DFT results

triclinic VS3 (space group P-1)
functional: r2SCAN+D3(BJ)
largest spin moment on one atom: 1.124 μB

monoclinic ordered In0.2Ga0.8P (space group Cm), in the InGa4As5 lattice
functional: HSE
mean distance to the nearest neighbour: 2.468 Å
mean distance from the P site to its 4 nearest neighbours: 2.497 Å

orthorhombic CaIrNi (space group Imma)
functional: HSE
energy of formation: -0.31 eV per atom

RbKAuP (space group P21/m)
functional: LAK
remark: doubtful: it includes the strain energy of another functional's geometry
energy of formation: -0.63 eV per atom

In5Sb3S (space group P63/mcm)
functional: r²SCAN
energy of formation: -0.09 eV per atom

trigonal Ca3NbFe2S9 (space group P-3m1), in the Sr3NbFe2S9 lattice
functional: GGA-PBEsol
net moment: 0.45 μB per atom

orthorhombic FeCoNi3 (space group Imm2)
functional: EAM (force field)
volume: 11.1 Å³ per atom

hexagonal Sc3Ir2Mg3 (space group P-62m)
functional: r2SCAN+SOC
energy of formation: -0.54 eV per atom

tetragonal Lu2CuO4 (space group I4/mmm)
functional: GGA-PBEsol
density: 9.785 g/cm³
mean distance to the nearest neighbour: 2.063 Å
lattice constant a: 3.783 Å
lattice constant c: 11.32 Å
mean distance from the Lu site to its 4 nearest neighbours: 2.192 Å

orthorhombic MgAg2SnTe4 (space group Aem2)
functional: HSE
volume: 33.8 Å³ per atom

tetragonal RbKCdO2 (space group I4mm), -3% equibiaxial strain in (001)
functional: r2SCANh
calculated smallest direct gap: 2.753 eV
median energy of the optical transitions: 7.091 eV

Sc4TiMnNi6 (space group P-3m1)
functional: BEEF-vdW
density of states within about 0.4 eV of the Fermi level: 0.920 states/eV per atom
spin polarisation near the Fermi level: -8.42 %
largest spin moment on one atom: 2.998 μB

InGa2 (space group I4/mmm)
functional: BEEF-vdW
energy of formation: 0.03 eV per atom

C9H8BrNO2 (space group P-1), at 8 GPa
functional: rVV10
hole mass (harmonic mean over directions): 0.715 m_e

triclinic C6H5ClN2 (space group P-1), under 2 GPa pressure
functional: r2SCAN+D3(BJ)
longest distance from N to its first shell of neighbours: 1.154 Å
change in volume: -10.62 %

Sb2As2Te3 (space group Pm), at 6 GPa
functional: r2SCAN+D3(BJ)
lattice constant a: 6.993 Å
lattice constant b: 4.044 Å
lattice constant c: 12.97 Å
density: 7.149 g/cm³
mean distance to the nearest neighbour: 2.814 Å
shortest distance from As to its first shell of neighbours: 2.695 Å

tetragonal TaMoCo4Al2 (space group P4/mmm), -1.5% equibiaxial strain in (001)
functional: MACE-MPA-0 (machine-learned potential)
energy relative to the unstrained cell: 0.688 meV/atom
mean in-plane stress, positive in tension: -0.579 GPa

V2MoTiN4 (space group P-6m2)
functional: WC
density of states within about 0.2 eV of the Fermi level: 0.580 states/eV per atom

triclinic AlBrI2 (space group P-1), under 4 GPa pressure
functional: PBE0
calculated band gap: 4.15 eV

orthorhombic Rb6O2ClBr (space group Cmmm)
functional: HSE
volume: 32.6 Å³ per atom

monoclinic Mg2CdZnS4 (space group Cm)
functional: rVV10
remark: doubtful: it includes the strain energy of another functional's geometry
energy of formation: -1.19 eV per atom

NbRuCoPt (space group Pmmm), +3% biaxial strain in the (001) plane, other dimensions held
functional: r²SCAN
mean distance to the nearest neighbour: 2.736 Å
shortest distance from Nb to its first shell of neighbours: 2.736 Å
longest distance from Nb to its first shell of neighbours: 2.772 Å

tetragonal Ca2OPo (space group P4/nmm)
functional: GGA-PBEsol
shear modulus (Hill average): 24.32 GPa
Young's modulus (Hill average): 63.20 GPa
elastic constant C11: 87.91 GPa
elastic constant C12: 70.28 GPa
elastic constant C13: 17.51 GPa

trigonal BaMnZnF6 (space group P312)
functional: HSE06+BSE
binding energy of the lowest direct exciton: 1.702 eV
refractive index at 589 nm with excitons: 1.476